DFT results

transition-state theory on r2SCAN+rVV10 run on a-HfSiO₄, reaction Hf-O + H2 → Hf-H + H-O of one molecule with one Hf-O bond, attack at the Hf of one HfO6 unit, on a typical 2.07 Å bond whose leaving O is linked to 1 Si and 2 Hf at 100° and 141° to it (remark: not checked against measurements; a learned potential made the glass; the search is unsure in glasses with a metal; rough, as the saddle's unstable mode wasn't resolved; the attacked bond doesn't fully break; no tunnelling or back reaction) finished: log₁₀ of the elementary-step rate constant in s⁻¹ once the molecule has reached the bond, at 400 °C = -1.8, reaction rate per bond at 400 °C in equilibrium with a gas reservoir at 1 bar (log10 of the value in s⁻¹) = -8.9, log₁₀ of the elementary-step rate constant in s⁻¹ once the molecule has reached the bond, at 900 °C = 3.7, reaction rate per bond at 900 °C in equilibrium with a gas reservoir at 1 bar (log10 of the value in s⁻¹) = -2.5
optB88-vdW//r2SCAN+rVV10 run on pristine amorphous HfO₂, tetrakis(dimethylamido)hafnium adsorbed, simulation cell cross-section 1.19 nm² (remark: not checked against measurements; one patch of a glass that a learned potential made; the adsorbed molecule has a nearly broken bond) finished: energy of molecular adsorption, with negative values meaning bound = -3.69 eV
rev-vdW-DF2 run on Ru_3 adsorbed on pristine β-Si₃N₄(0001), most stable configuration found, no reaction with the surface (remark: the same calculation in r2SCAN+rVV10 missed its lab check; the surface is metastable, as it has a lower form) finished: energy gain per atom on clustering of isolated adatoms (positive if clustering is favorable) = 0.49 eV, E_detach (one atom to an isolated adatom) = 0.88 eV, per-atom energy with the bulk metal as zero = 1.10 eV, binding energy per atom relative to free atoms (positive = bound) = 6.06 eV
ωB97M-V without VV10//ωB97X-D3(BJ) run on gaseous Me2S, name: dimethyl sulfide finished: molecular dipole moment = 1.55 D
scalar-relativistic PBE0 run on single gas-phase pair of neutral Ne and Ga atoms, lowest-energy state found, with respect to the isolated atoms (remark: not checked against measurements) finished: interaction potential at an internuclear distance of 1 Å = 48.77 eV, interaction potential at an internuclear distance of 1.1 Å = 29.71 eV, interaction potential at an internuclear distance of 1.2 Å = 18.45 eV, interaction potential at an internuclear distance of 1.3 Å = 11.73 eV, interaction potential at an internuclear distance of 1.4 Å = 7.645 eV, interaction potential at an internuclear distance of 1.5 Å = 5.109 eV
PBEsol ΔSCF on r2SCAN+rVV10 geometries run on (111)-oriented CoSi₂ with a bare surface ending in the atomic planes Si, Co, Si, surface Si atom (bonded to 3 Co and 2 Si, and to F of the adsorbate; 0.1 Å below the adsorbate-free surface's top heavy atom) beside reacted MoF6 (split into F4Mo (on Co and Si) and 2 × F (on Si)), surface coverage 0.91 nm⁻² (remark: its lab check passed, but had no case like this; other products may be lower) finished: Si 2p3/2 binding energy (referenced to the Fermi level, calibrated to one measured line) = 100.17 eV, Si 2p3/2 chemical shift referenced to the substrate's own Si 2p3/2 line = 0.60 eV
HSE06 on r2SCAN geometries run on amorphous In-Ga-Zn oxide (In:Ga:Zn = 3:1:2), In atom (neighbours O at 2.11, 2.14, 2.15, 2.18 and 2.20 Å; nearest metal In at 3.13 Å; 2.02 Å from the defect) at an O vacancy (charge +1; the missing O was bonded to 3 In; nearest metals In at 2.0 Å, In at 2.0 Å, In at 2.2 Å, Ga at 3.5 Å and Zn at 3.7 Å) (remark: a learned potential made the glass; this form is never the stable one in HSE06) finished: integrated s spin density within the atom's PAW sphere = 0.031 electrons, spin-up minus spin-down p occupancy of the atom's PAW sphere = 0.026 electrons, d-projected spin population within the atomic PAW sphere = 0.010 electrons
PBEsol on rescaled r2SCAN geometries run on Mo₃Al in Pm-3n, neutral Mo vacancy defect (VMo), μ_Mo taken from the elemental phase (remark: not checked against measurements) finished: E_form = 3.35 eV
optB86b-vdW run on monolayer PtSe2 on a polar monolayer of CuInP2Se6, √3×√3 on 1×1 cells, rotated by 30°, the polar layer strained to fit, as the polar layer's dipole switches from away from PtSe2 to toward it (remark: not checked against measurements) finished: energy change ΔE = -0.63 meV/Å^2, variation of the out-of-plane electrostatic potential step Δφ (upper vacuum minus lower vacuum) = 0.551 V, change in valence band alignment (VBM of PtSe₂ referenced to the polar layer's VBM) = -0.283 eV, change in the mean on-site electrostatic potential of PtSe₂ referenced to that of the polar layer = 0.235 V
ωB97X-D3(BJ) run on gaseous In(hmds)⁺, doublet, cation of: (bis(trimethylsilyl)amido)indium finished: Hirshfeld charge of the indium atom = 0.55 e, Hirshfeld charge on the bis(trimethylsilyl)amido ligand = 0.45 e, spin population (Hirshfeld) of the indium atom = 0.02, Hirshfeld spin population on the bis(trimethylsilyl)amido ligand = 0.98
HSE06 (partly with r2SCAN force constants) + T-matrix and Boltzmann transport run on 4H-SiC in P63mc, interstitial Zn, 4H polytype, charge +2, no free-carrier scattering, 1e20 defects/cm³, averaged over directions (remark: the same calculation in r2SCAN missed its lab check on dopants that give free carriers; the defect's scattering is probably a little low) finished: κ_lat at 300 K with boundary scattering (L = 20 nm) = 23.5 W m⁻¹ K⁻¹, κ_lat at 300 K with boundary scattering (L = 100 nm) = 47.3 W m⁻¹ K⁻¹, κ_lat at 300 K with boundary scattering (L = 1000 nm) = 82.2 W m⁻¹ K⁻¹
B2GP-PLYP-D3(BJ)//ωB97X-D3(BJ) run on polar dissociation of an isolated GaCl₂(OH₂) molecule to GaCl₂⁻ and H₂O⁺ by electron impact (remark: not checked against measurements) finished: 0 K thermochemical threshold energy = 10.02 eV
r2SCAN+rVV10 run on clean RuAl(110) surface, O atom (bonded to S, and to Al of the surface) of intact adsorbed SO2, surface coverage 1.00 nm⁻² finished: O–S bond length = 1.57 angstrom, O(adsorbate)-Al(surface) bond distance = 1.87 angstrom, height along the surface normal, measured from the adsorbate-free slab's topmost heavy atom = 1.9 angstrom
r2SCAN+rVV10 run on (2×1)-reconstructed Si(100) carrying one H on every dimer atom, etch step (*Si)2(*SiH)SiH + H2O2(g) → (*Si)2SiH(OH) + *SiH(OH) (H2O2 breaking the Si-Si dimer bond), 1.18 nm^2 surface supercell (remark: this method missed its lab check on barriers; a higher saddle may lie on the way; a lower path may exist; other bonds change too; the etchant has already bound at the start; the saddle may be that of another motion) finished: Ea (relative to an intermediate) = 1.95 eV, transition-state energy vs. reactants at infinite separation = 0.63 eV
HSE06 on r2SCAN geometries run on amorphous mixed oxide of indium, gallium and zinc in the atomic proportions 1:3:6, O atom (bonded to 1 Ga and 2 Zn; to 1 Ga and 3 Zn without the defect; 3.70 Å from the defect) at an O vacancy holding two H (charge +2; as one H on metal and a hydroxyl; the missing O was bonded to 1 In, 1 Ga and 1 Zn; nearest metals Ga at 2.1 Å, Zn at 2.5 Å, In at 2.7 Å, Zn at 3.3 Å and Ga at 3.5 Å) (remark: such values missed their lab check; a learned potential made the glass) finished: C_Q(¹⁷O) = 4.46 MHz
rev-vdW-DF2 run on reaction chain-C6* → 2 CCC* on Al-terminated θ-CuAl2(001), chain-C6: a chain of bare carbon atoms (remark: not checked against measurements; the surface itself rearranges) finished: reaction energy with each species adsorbed separately = 0.41 eV
RPBE//rev-vdW-DF2 run on adsorbed SiCl₂ on Ni(111) (remark: the same calculation in rev-vdW-DF2 missed its lab check on binding energies) finished: harmonic Gibbs free energy of adsorption at 10 Pa and 200 °C = -0.73 eV, harmonic Gibbs free energy of adsorption at 10 Pa and 300 °C = -0.48 eV, harmonic Gibbs free energy of adsorption at 10 Pa and 400 °C = -0.23 eV
a collision-limit estimate on ωB97M(2)//PBE0-D3(BJ) run on the gas-phase reaction TaF3(OH)2 → TaF3(OH) + OH (remark: not checked against measurements) finished: log10 of an upper bound on the high-pressure rate constant in s⁻¹ at 200 °C = -34.8, log10 of an upper bound on the high-pressure rate constant in s⁻¹ at 300 °C = -25.5, log10 of an upper bound on the high-pressure rate constant in s⁻¹ at 400 °C = -19.0
rev-vdW-DF2//r2SCAN+rVV10 run on hydroxylated α-Al₂O₃(0001) with 15.3 × 10¹⁴ bridging OH cm⁻², after replacing 10.2 × 10¹⁴ OH cm⁻² by Cl, removal of one surface atom as AlCl3(g), 1.37 nm^2 surface supercell (remark: not checked against measurements; a rebuilt layer, which a real surface needn't reach; an upper bound) finished: minimum removal energy over the sites sampled, any ligands coming from the surface = 1.24 eV
r2SCAN ΔSCF run on wurtzite aluminium nitride in P6₃mc, Al vacancy defect (VAl), charge -3, atom: N with 3 Al at 1.78 to 1.80 Å, 2.1 Å from the defect (remark: such values missed their lab check) finished: N 1s core-level shift relative to the perfect crystal = -3.07 eV, initial-state term of ΔEB(N 1s) (defective minus perfect crystal) = -2.98 eV, final-state relaxation contribution to the N 1s BE shift from the perfect-lattice value = -0.09 eV
rev-vdW-DF2 run on isolated Ti atom adsorbed on the bare Ta termination of θ-TaN(0001) (remark: the same calculation in r2SCAN+rVV10 missed its lab check on barriers; the search for paths was incomplete) finished: lowest hopping diffusion barrier = 0.192 eV
harmonic transition-state theory on r2SCAN+rVV10//rev-vdW-DF2 run on the reaction Al(dmap)(CH3)2* → Al(dmap)(CH3)* + CH3* on Cu(111), dmap: 1-dimethylamino-2-propoxide (remark: the same calculation in rev-vdW-DF2 missed its lab check on barriers) finished: lg(k_fwd/s⁻¹) at 200 °C = 7.9, lg(k_fwd/s⁻¹) at 300 °C = 8.6, lg(k_fwd/s⁻¹) at 400 °C = 9.1, log10 of the backward rate constant in site⁻¹ s⁻¹ at 300 °C and unit coverages = 7.6, log₁₀ of the surface reaction probability per collision from the gas phase at 300 °C = 0.0
ωB97X-D3(BJ) run on gaseous Ru(EtCp)Me(CO)2⁺, doublet, cation of: dicarbonyl(ethylcyclopentadienyl)(methyl)ruthenium finished: shortest central atom–ligand distance d(Ru–C) = 1.941 angstrom, largest Ru–C separation between centre and ligand = 2.296 angstrom, smallest angle between two Ru–C bonds at the same Ru atom = 81 °, largest C–Ru–C bond angle = 100 °, smallest C-Ru-EtCp angle = 112 degrees, largest C-Ru-EtCp angle = 130 degrees
B2GP-PLYP-D3(BJ)//ωB97X-D3(BJ) run on NH₂⁻ + IrCl fragmentation channel in DEA to gaseous IrCl(NH₂) (remark: not checked against measurements; a ground state's spin is unsure; spin-contaminated) finished: 0 K thermochemical threshold energy = 2.77 eV
LDA on r2SCAN+rVV10 geometries run on short-circuited Al(111)/wurtzite Al₀.₆₇Sc₀.₃₃N(0001)/Al(111) capacitor, 8 cation planes thick, ordered alloy with zigzag chains of the rarer cation, fcc Al strained to fit the film, abrupt single-domain model, with 1 N removed and 1 O added for each outermost cation at its top interface, polarized toward the top interface (remark: not checked against measurements; an electrode reconstructed; carriers spilled into the film in r2SCAN+rVV10, so barriers and fields reflect a pinned band edge, not the interface; an electrode reconstructed in the reference capacitor) finished: change in conduction band offset at the top electrode relative to the stoichiometric interface = -1.28 eV
r²SCAN run on 3C-gallium(III) phosphide, H at an interstitial site (Hᵢ), minimum-energy configuration at every charge state (remark: not checked against measurements) finished: relaxation volume (charge state +1, electron reservoir at the VBM) = 11.7 Å3, V_rel (q = +1, EF = CBM) = 8.6 Å3, strain derivative of the defect formation energy, dE_f/dε, for biaxial tension in the (001) plane, q = +1, EF at the VBM = -74 meV/%, rate of change of the formation energy with uniaxial-stress tensile strain along [110], q = +1, Fermi energy at the valence band edge, lowest value over orientations = -52 meV/%, max ∂E_form/∂ε for [110] uniaxial stress, tension positive, maximum taken over orientations, charge state q = +1, εF = VBM = -20 meV/%
transition-state theory on rev-vdW-DF2//r2SCAN+rVV10 run on amorphous SiO₂ with a methylated surface, used as a model of SiOCH, having 2.8 Si-CH₃ and 1.4 OH per square nanometer, imidazole adsorbed, simulation cell cross-section 1.45 nm² (remark: not checked against measurements; one patch of a glass that a learned potential made; the slab may have a lower form) finished: Arrhenius activation energy for molecular desorption (250 °C) = 0.94 eV, base-10 logarithm of the rate constant for desorption of the intact molecule in s⁻¹ at 150 °C = 6.3, base-10 logarithm of the rate constant for desorption of the intact molecule in s⁻¹ at 250 °C = 8.4, base-10 logarithm of the rate constant for desorption of the intact molecule in s⁻¹ at 350 °C = 9.9, base-10 logarithm of the rate constant for desorption of the intact molecule in s⁻¹ at 450 °C = 10.9
PBE0-D3(BJ)//ωB97X-D3(BJ) run on gaseous GeCl3(OtBu), name: (tert-butoxy)trichlorogermane (remark: not checked against measurements; the ion is at best metastable) finished: adiabatic IP = 9.51 eV
B3LYP-D4/C-PCM run on transition state in the aqueous oxidation of the Ge-H bond of Ge(SiH3)2(OH)-H (a cluster model of SiGe) by H2O2, 3 further explicit waters, etchant at 1 mol/L, one-step oxidation; at this point: Ge-O forms, H-O forms, Ge-H breaks, O-O breaks and 3 H transfers finished: Ge(central)–H(leaving) bond length = 1.677 angstrom, unsigned wavenumber of the imaginary mode = 917 cm⁻¹, Ge···O distance for the bond being formed = 2.932 angstrom, ∠(forming bond, bond to LG) = 13 °
rev-vdW-DF2//r2SCAN+rVV10 run on fluorinated (-111) facet of m-ZrO₂ carrying 18.0 F per square nanometre, reaction Zr* + 4 F* + 4 HCl(g) → Zr vacancy + ZrCl4(g) + 4 HF(g) at a top Zr atom (originally bonded to already come out onto the surface, 6.4 Å from its site, and has 6 F), 1.33 nm² supercell with the surface rebuilt (remark: r2SCAN+rVV10 missed its lab check on which materials etch; the surface has many rebuilt forms, and lower ones may exist; the surface is metastable, as it has a lower form) finished: overall reaction energy per removed atom = 2.90 eV
ωB97M-V//ωB97X-D3(BJ) run on CFI₂ + Br⁺ dissociation channel of the isolated, rearranged CFBrI₂⁺ ion (remark: not checked against measurements) finished: energy of dissociation at 0 K = 4.82 eV
B2GP-PLYP-D3(BJ)//ωB97X-D3(BJ) run on gas-phase dissociative electron attachment e⁻ + WCl5(PMe3) → WCl4(PMe3)⁻ + Cl (remark: not checked against measurements) finished: 0 K thermochemical threshold energy = 0.83 eV